Task: estimate the r2SCAN meta-GGA result for substitutional Sb on the N site at the Pd(001)/GaN(0001) interface (1.42×10¹⁴ cm⁻²) (remark: a lone dopant may differ; an idealized interface; this method failed its lab check on Si and Ge).
Answer: electron barrier change due to interface doping, ΦBn(doped) − ΦBn(clean) -0.30 eV

Q: What does r2SCAN meta-GGA give for Ge substituting for In at the TiN(001)/InP(001) interface (1.43×10¹⁴ cm⁻²) (remark: a nearly equal site gives another shift; the Fermi level reaches a band edge; an idealized interface; this method failed its lab check on Si and Ge)?
A: The electron barrier change due to interface doping, ΦBn(doped) − ΦBn(clean) is -0.01 eV.

Q: What does HSE06 hybrid DFT give for hydrogen interstitial at the NiGe(010)/Ge(001) interface (1.55×10¹⁴ cm⁻²) (remark: another sort of site lies lower; a coarse k-mesh; an idealized interface; the same calculation in r2SCAN failed its lab check)?
A: The electron barrier change due to interface doping, ΦBn(doped) − ΦBn(clean) is -0.05 eV.

Task: estimate the r2SCAN meta-GGA result for substitutional S on the N site at the Pt(001)/GaN(0001) interface (0.71×10¹⁴ cm⁻²) (remark: an idealized interface; this method failed its lab check on Si and Ge).
Answer: electron barrier change due to interface doping, ΦBn(doped) − ΦBn(clean) -0.09 eV

Task: estimate the r2SCAN meta-GGA result for Sc dopant on the interfacial Ni site of the NiSi2(001)/Si(001) contact (0.84×10¹⁴ cm⁻²) (remark: another sort of site lies lower; the Fermi level reaches a band edge; an idealized interface; this method failed its lab check).
Answer: electron barrier change due to interface doping, ΦBn(doped) − ΦBn(clean) -0.16 eV

Q: What does HSE06 hybrid DFT give for Te in place of Si at the interface of C49-TiSi2(021) on Si(110) (1.19×10¹⁴ per cm²) (remark: an idealized interface; the same calculation in r2SCAN failed its lab check)?
A: The electron barrier change due to interface doping, ΦBn(doped) − ΦBn(clean) is -0.29 eV.

Task: estimate the HSE06 hybrid DFT result for As_Si substitutional impurity at the MoSi2(110)∥Si(111) interface (1.95×10¹⁴ cm⁻²) (remark: an idealized interface; the same calculation in r2SCAN failed its lab check).
Answer: electron barrier change due to interface doping, ΦBn(doped) − ΦBn(clean) -0.21 eV

Task: estimate the r2SCAN meta-GGA result for Si(001)/CoSi2(001) heterointerface of the sevenfold type with Sn atoms occupying Si sites (0.84×10¹⁴ cm⁻²) (remark: an idealized interface; this method failed its lab check).
Answer: electron barrier change due to interface doping, ΦBn(doped) − ΦBn(clean) -0.02 eV

Task: estimate the r2SCAN meta-GGA result for Bi_Ge substitutional impurity at the NiGe(101)∥Ge(111) interface (1.79×10¹⁴ cm⁻²) (remark: an idealized interface; this method failed its lab check).
Answer: electron barrier change due to interface doping, ΦBn(doped) − ΦBn(clean) 0.04 eV

Q: What does r2SCAN meta-GGA give for Co substituting for Ni at the type-B NiSi2(111)/Si(111) interface (1.95×10¹⁴ cm⁻²) (remark: the Fermi level reaches a band edge; an idealized interface; this method failed its lab check)?
A: The electron barrier change due to interface doping, ΦBn(doped) − ΦBn(clean) is 0.05 eV.

Task: estimate the r2SCAN meta-GGA result for Ga substituting for Ge or Si at the Ti5Si3(0001)/Si0.5Ge0.5(111) interface (0.63×10¹⁴ cm⁻²) (remark: another sort of site lies lower; an idealized interface; this method failed its lab check).
Answer: electron barrier change due to interface doping, ΦBn(doped) − ΦBn(clean) 0.02 eV

Q: What does r2SCAN meta-GGA give for Si(001)/NiSi2(001) heterointerface with As atoms occupying Si sites (0.84×10¹⁴ cm⁻²) (remark: the Fermi level reaches a band edge; an idealized interface; this method failed its lab check)?
A: The electron barrier change due to interface doping, ΦBn(doped) − ΦBn(clean) is -0.22 eV.